CsKSe (space group P4/nmm) was studied in DFT-PBEsol, where its elastic Debye temperature equals 137.1 K.
Within EAM (force field), Ag$_3$Cu$_2$ (space group C2/m) is found to have an elastic Debye temperature of 247.6 K.
Within DFT-PBEsol, CoTe (space group P6$_3$/mmc) is found to have an elastic Debye temperature of 327.8 K.
Within DFT-PBEsol, Ba2CdTe2F2 (space group P-4m2) is found to have an elastic Debye temperature of 206.2 K.
Within hybrid DFT (HSE06), Sn$_2$AlTaO$_6$ (space group R$\bar{3}$) is found to have an elastic Debye temperature of 491.7 K.
Within hybrid DFT (HSE06), Ti$_4$AuAg (space group Cmmm) is found to have an elastic Debye temperature of 372.1 K.
CdZr$_2$Al (space group P4/mmm) was studied in DFT (r2SCAN), where its elastic Debye temperature equals 327.0 K.
Within SevenNet-0 (machine-learned potential), BaSr$_3$Co$_2$Pd$_2$N$_2$ (space group Fmmm) is found to have an elastic Debye temperature of 240.1 K.
Within DFT-PBEsol, Ba$_2$MgAl$_2$As$_4$ (space group C2/m) is found to have an elastic Debye temperature of 271.8 K.
Within DFT-PBEsol, BaIn$_2$PbCl$_6$ (space group R3) is found to have an elastic Debye temperature of 97.92 K.
NaAlS2 (space group R-3m) was studied in DFT-PBEsol, where its elastic Debye temperature equals 499.8 K.
Within DFT-PBEsol, Ba$_2$Bi$_2$O$_2$TeS$_2$ (space group C2/m) is found to have an elastic Debye temperature of 194.3 K.